Computed values

- first transition state in the aqueous oxidation of the Ge-Ge bond of Ge(OH)3-GeH3 (a cluster model of germanium) by peracetic acid with HF, 3 further explicit waters, etchant at 1 mol/L, its parts already together, multistep oxidation; at this point: Ge-F forms: ωB97M-V/SMD//B3LYP-D4 Ge–Ge(leaving group) Wiberg bond index 0.92, intrinsic atomic orbital (IAO) charge on the Ge center 1.32 e, q_IAO(leaving Ge) 0.33 e, Wiberg bond order of the Ge–F bond being formed 0.07